Computed values

Compound	Symmetry	Functional	Volume [Å³/atom]
Ni3Au3InSn	Pmm2, orthorhombic	r2SCAN	17.1
HfTiAl3C4	P-6m2, hexagonal	PBEsol	11.1